Within HSE06 on r2SCAN geometries, an In atom (bonded to 6 O at 2.14 to 2.27 Å) in amorphous In-Ga-Zn oxide (In:Ga:Zn = 2:1:3) (defect-free, quenched sample 4) (remark: such values missed their lab check, which had only other elements; a learned potential made the glass) is found to have a ¹¹⁵In nuclear quadrupole coupling constant (C_Q) of -108 MHz.
oxygen interstitial close to the amorphous HfO2/amorphous InGa3Zn2O8 interface (3.4 Å from interface 2 in a-HfO2, coordinated by 2 Hf and 1 O in the +2 charge state and by 3 Hf in the -2 charge state) was studied in r2SCAN (remark: one site in one model; shallow levels aren't counted; includes a wider rearrangement of the stack; the defect moves or rebonds away from this site; its depth differs with its charge), where its most stable defect charge state with the Fermi energy at the amorphous InGa3Zn2O8 valence-band edge equals 1 e and its q(EF = E_CBM), a-InGa3Zn2O8 equals -2 e.
Within r2SCAN on r2SCAN+rVV10 geometries, a free-standing (101) film of 6 cation layers cut from tetragonal (P42/nmc) HfO2 (indexed on a 3.6 × 3.6 × 5.2 Å cell, with 2 H2O taken up on each face per 45 Å² cell) (remark: not checked against measurements; it may have no barrier to the lower form; only metastable) is found to have a ΔE vs. bulk m-phase (P21/c) and free H2O at 0 K of 204.5 meV per cation.
Within binary-encounter-Bethe (BEB) theory on G0W0 levels//ωB97X-D3(BJ), gaseous WF2Cl4 (name: tetrachlorodifluorotungsten) (remark: not checked against measurements) is found to have a σ_ion (total, electron impact, 100 eV) of 19.3 Å², a σ_ion (total, electron impact, 200 eV) of 15.6 Å², a σ_ion (total, electron impact, 500 eV) of 9.31 Å² and a σ_ion (total, electron impact, 1000 eV) of 5.68 Å².
A free-standing 0.42 nm diameter [10-10] nanowire of Ti (P63/mmc) (4 atoms per repeat) was studied in r2SCAN (remark: not checked against measurements; magnetic here, unlike the bulk, perhaps spuriously), where its energy per atom relative to the bulk crystal at 0 K equals 2.316 eV atom⁻¹ and its effective surface energy γ_eff at 0 K (excess energy per nominal area) equals 2.23 J m-2.
ligand dissociation IrO(acac)* → acac* + IrO* on the (100) facet of Ir (acac: acetylacetonate) was studied in optB88-vdW//rev-vdW-DF2 (remark: this method puts whole depositions too far uphill), where its ΔEr (each adsorbed species calculated separately) equals -1.03 eV.
Within HSE06, Zn on Hf's site near the interface of amorphous HfO2 on amorphous In3GaZn2O8 (2.0 Å into the amorphous HfO2 from interface 1, at a site bonded to 8 O) (remark: one site in one model; includes a wider rearrangement of the stack; involves a charge at which the stack's own anions bond to each other; not converged with the cell's size; this method missed its lab check) is found to have a Hubbard U of the defect level, U_eff, with q = +1 as the middle charge state of -1.07 eV, a Hubbard U of the defect level, U_eff, with q = 0 as the middle charge state of 1.08 eV and a Hubbard U of the defect level, U_eff, with q = -1 as the middle charge state of -0.46 eV.
Within ωB97M-V/C-PCM//B3LYP-D4, F⁻-mediated splitting of TaO(OH)2-OTaO(OH)2 (Ta2O5 model cluster) at its Ta–O bond under aqueous conditions (explicit solvation by 3 further H2O, 1 mol dm⁻³ etchant, mechanism in which the metal first coordinates the new ligand) (remark: this method missed its lab check; the change with temperature is unreliable; the metal has fewer neighbors than in many solids, so may react far more easily than its film; the metal may hold too few waters; ωB97M-V's barriers on metals are below measured ones; forms with a further bridge, which can be much lower, were left out) is found to have a log10 of the pseudo-first-order Eyring rate constant per bond in s⁻¹ at 80 °C and 1 mol/L etchant of 1.7.
An O atom (bonded to 2 In and 1 Ga; 2.87 Å from the defect) at an O vacancy holding two H (charge 0; as two H on metals; the missing O was bonded to 2 In, 1 Ga and 1 Zn; nearest metals Zn at 1.7 Å, Ga at 2.0 Å, In at 2.8 Å, In at 2.8 Å and In at 3.2 Å) in amorphous In-Ga-Zn oxide (In:Ga:Zn = 3:2:1) was studied in r2SCAN (remark: such values missed their lab check; a learned potential made the glass; includes a lasting rearrangement of the glass), where its C_Q (e²qQ/h) of ¹⁷O equals 3.67 MHz and its quadrupole asymmetry parameter η equals 0.57.
Within HSE06, Fe on Ga's site next to interstitial N in wurtzite GaN (P63mc) (charge +1, spin 5/2, about C1 symmetry, nucleus: Ga with 4 N at 1.94 to 1.95 Å, 3.16 Å from the atom with the most spin) (remark: a state with opposed spins is lower; not HSE06's ground state; the isotropic part lacks core polarization) is found to have a ⁶⁹Ga isotropic hyperfine coupling of 6.20 MHz and a Ga-69 dipolar hyperfine constant A_dip (A∥ = A_iso + 2A_dip) of 0.94 MHz.
Within PBEsol, a rutile TiO2 supercell (16 formula units) with 1 Y and 1 Sb substituting for Ti atoms (minimum-energy configuration among those examined, no residual stress, sp. gr. Cm, rutile parent-cell axes (a ≤ b)) (remark: not checked against measurements; the rutile cell can't hold a distortion that may lower it) is found to have a cell length a of 4.629 angstrom, a length of lattice vector b of 4.629 angstrom, a unit cell parameter c of 2.995 angstrom, a V/f.u. of 32.09 Å³ and a maximum deviation of the cell angles from 90° of 0.6 °.
the aqueous cleavage of the Si-H bond of Si(SiH3)2(OH)-H (a cluster model of silicon) by HF2⁻ with NH4⁺ (3 further explicit waters, etchant at 1 mol/L, its parts already together, associative path) was studied in ωB97M-V/SMD//B3LYP-D4 (remark: this method missed its lab check), where its Gibbs free energy barrier at 25 °C (largest rise from the reactants or any preceding minimum) equals 72.3 kJ mol⁻¹ and its common logarithm of the transition-state theory (TST) rate per bond per second with 1 molar pre-associated etchant at 25 °C equals 0.1.
Within r2SCAN, ZnO (P63mc) with Ge on 2.78% of the Zn sites (1.2×10²¹ cm⁻³) (periodic array of neutral dopants, at the undoped r2SCAN lattice, site symmetry 3m, no spin-orbit coupling) (remark: the same calculation in HSE06 missed its lab check; another form is close in energy, and other methods may prefer it) is found to have a Moss–Burstein shift from rigid-band filling of the pure host to the same electron concentration of 1.891 eV, an optical effective mass of the undoped host in the rigid-band approximation at the same electron concentration of 0.566 m_e and an unscreened Drude plasma frequency of the pure host with equivalent rigid-band electron doping of 2.39 eV.
Be_Ga-Cl_O in beta-gallia (charge 0, on the Ga site with 4 O at 1.84 to 1.87 Å and the O site with 3 Ga at 1.84 to 1.94 Å, atom: Be with 3 O at 1.59 to 1.63 Å and 1 Cl at 2.21 Å, part of the defect) was studied in PBEsol ΔSCF on r2SCAN geometries (remark: such values missed their lab check, which had only other elements), where its Be 1s core-level shift with respect to Be_Ga in the -1 charge state equals 0.52 eV.
the Ti-N bond cleavage of TiF3-NH2 by aqueous HO2⁻ with retention of its O-O bond, as a cluster model of the oxidised surface of a nitride of Ti (explicit solvation by 3 further H2O, 1 mol dm⁻³ etchant, mechanism in which the metal first coordinates the new ligand) was studied in ωB97M-V/C-PCM//B3LYP-D4 (remark: this method missed its lab check; the change with temperature is unreliable; the metal has fewer neighbors than in many solids, so may react far more easily than its film; the metal may hold too few waters; ωB97M-V's barriers on metals are below measured ones), where its log10 of the pseudo-first-order Eyring rate constant per bond in s⁻¹ at 80 °C and 1 mol/L etchant equals 8.1.
A surface O atom (bonded to H and 2 Sn; level with the adsorbate-free surface's top heavy atom) beside reacted acetylacetone (enol) (split into C5H7O2 (on Sn) and H (on O)) on clean rutile SnO2(110) surface (at a coverage of 0.78/nm²) was studied in r2SCAN ΔSCF on r2SCAN+rVV10 geometries (remark: its lab check passed, but had no case like this; other products may be lower), where its O 1s BE (vs. E_vac of the adsorbate-free surface, one-point calibration to experiment) equals 538.55 eV, its O 1s CLS relative to the substrate component equals 1.61 eV, its initial-state component of the O 1s binding energy shift with respect to the substrate line equals 0.65 eV and its final-state contribution to the O 1s core-level shift relative to the substrate peak equals 0.96 eV.
Within r2SCAN + T-matrix and Boltzmann transport, an In_C center in 3C-carborundum (charge state +1, 2 unpaired electrons, free-carrier scattering neglected, defect concentration 1 × 10²⁰ cm⁻³) (remark: this method missed its lab check on dopants that give free carriers; leaves out scattering by the defect's spin or reorientation; may not be converged in the phonon mesh; rough, as its electronic state depends on the k-points) is found to have a κ_lat at 300 K with the defects modeled as pure mass disorder of 197 W/m·K.
gaseous Al(iBu)3 (name: triisobutylaluminium (TIBA)) was studied in G0W0@ωB97X-D3(BJ)//ωB97X-D3(BJ), where its binding energy of occupied level 1, counted from the highest, with levels of like energy grouped equals 9.1 eV.
Within r2SCAN, an O atom (bonded to 4 In; 3.43 Å from the defect) at interstitial H (charge +1; as a hydroxyl; nearest metals In at 2.7 Å, In at 2.7 Å, In at 2.7 Å, In at 3.2 Å and In at 3.8 Å) in In2O3 in the amorphous phase (remark: not checked against measurements; a learned potential made the glass; the structure isn't a minimum in HSE06; without the cell's charged background, about 0.2 eV higher per unit of positive charge; with the core hole its sign may differ) is found to have an initial-state oxygen 1s core-electron binding energy minus its mean value in the film without defects of -0.57 eV and an initial-state O 1s core-level binding energy shift relative to the same atom in the defect-free structure of 0.06 eV.
Within HSE06 on r2SCAN geometries, an O atom (bonded to 2 In and 1 Ga; 3.67 Å from the defect) at interstitial H (charge +1; as a hydroxyl; nearest metals In at 2.6 Å, Ga at 2.6 Å, In at 2.7 Å, In at 2.8 Å and In at 3.5 Å) in amorphous In-Ga oxide (In:Ga = 2:1) (remark: such values missed their lab check; a learned potential made the glass; the sign means little, as η is near 1) is found to have a C_Q (e²qQ/h) of ¹⁷O of -6.25 MHz.
The band of the bend of CH bonded to two C (mixed with the C-C stretch of CH bonded to two C; the 4th highest in wavenumber of 9 such; one mode per cell) at the reacting site after the step N-H* + SiPh(OMe)3 → N-SiPh(OMe)2* + MeOH on β-Si3N4(0001) functionalized with NH2 at 6.0/nm² and NH at 6.0/nm² (computational cell 1.5 nm² in area) was studied in r2SCAN+rVV10 (remark: not checked against measurements; the product may have lower forms), where its IR intensity per cell with the field normal to the surface equals 0.3 km/mol.
Within r2SCAN, Ni on Si's site in ZrSiO4 (I41/amd) (remark: this charge state isn't settled) is found to have a nickel Bader net charge at a total defect charge of +2 of 1.59 e, a nickel Bader net charge at a total defect charge of +1 of 1.59 e and a nickel Bader net charge at a total defect charge of 0 of 1.55 e.
Within CCSD(T)//ωB97X-D3(BJ), the gas-phase ion-pair formation e⁻ + ZnHPh → ZnPh⁺ + H⁻ + e⁻ (remark: not checked against measurements) is found to have an Eth (thermochemical, 0 K) of 9.78 eV.
A Ga atom (bonded to 4 O at 1.81 to 1.89 Å) in indium gallium oxide (amorphous, 1 In per 1 Ga) (pristine structure from quench run 7) was studied in r2SCAN (remark: such values missed their lab check; a learned potential made the glass), where its ⁷¹Ga quadrupole coupling C_Q (eQV_zz/h) equals 17.9 MHz and its quadrupole asymmetry parameter η equals 0.43.
the N adatom on single-layer 1T-HfS2 was studied in rev-vdW-DF2 (remark: not checked against measurements; the adatom is metastable, as it's lower once it enters or rearranges the surface), where its adatom adsorption energy E_ads (gas-phase atom as zero, negative if bound) equals -2.103 eV.
Ge_Al-Ge_Al in AlN (aluminium nitride) (charge -1, spin 1/2, about Cs symmetry, nucleus: Al with 4 N at 1.82 to 1.90 Å, 4.42 Å from the atom with the most spin, mean of 2 alike) was studied in DD-PBE0 on HSE06 geometries (remark: this charge is never the stable one), where its quadrupole coupling constant CQ(²⁷Al) equals -4.08 MHz and its net unpaired spin inside the atomic Voronoi polyhedron equals 0.001 electrons.
La/Mo co-substituted Pca2₁ Hf0.5Zr0.5O2 (La on 12.5% of cation sites, Mo on 6.25% of cation sites) (zero stress, one Hf13Zr13La4Mo2O64 special quasirandom structure (SQS)) was studied in PBEsol (remark: not checked against measurements), where its a-axis lattice parameter equals 5.324 angstrom, its unit-cell dimension along the b axis equals 5.117 angstrom and its c lattice parameter equals 5.135 angstrom.
The reaction Si-C + CH3OH → Si-OCH3 + H-C of one molecule with one Si-C bond in Si40O40N18C10H14 model of amorphous SiOCN with 11 at.% hydrogen (d(Si–C) = 1.98 Å, bond selected for a low-lying TS and product, attacked Si bonded to 2 O + 1 N + 1 C, leaving C bonded to 2 H + 2 Si, angles 97°, 109°, 140° to the bond) was studied in rev-vdW-DF2 on r2SCAN+rVV10 geometries (remark: not checked against measurements; the glass is a bond-switching model), where its E(pre-reaction complex) − E(empty glass) − E(free molecule) equals 0.51 eV.
Within HSE06+D3(BJ)//r2SCAN+rVV10, an isolated Au atom on a WSe2 monolayer under 3% in-plane biaxial tensile strain (remark: the same calculation in r2SCAN+rVV10 missed its lab check on metal adatoms) is found to have an adatom adsorption energy E_ads (gas-phase atom as zero, negative if bound) of -0.938 eV.
Within PBEsol on r2SCAN geometries, a Cr_Ta center in Ta4N3 (No. 139) (vacancy-ordered rock-salt structure, lowest-energy inequivalent site) (remark: not checked against measurements) is found to have a defect formation energy of dissolved Cr, chemical potentials fixed by bulk Cr and bulk Ta of 1.39 eV.
Ta_Ni at the 1/2⟨110⟩ edge dislocation in Ni (nickel) (No. 225) (b = 1/2⟨110⟩, line direction ⟨112⟩, slip plane (111), defect spacing of 8.7 Å along the line) was studied in RPBE (remark: the same calculation in r2SCAN missed its lab check), where its defect–dislocation interaction energy, with attraction counted as positive equals 0.43 eV.
Within PBEsol, Cl at the Σ11 (113)[1-10] symmetric tilt grain boundary in bcc W (one solute atom per 1.00 nm²) (remark: the same calculation in r2SCAN missed its lab check) is found to have an E_seg,min (from a bulk W substitutional site, negative if bound) of -2.87 eV.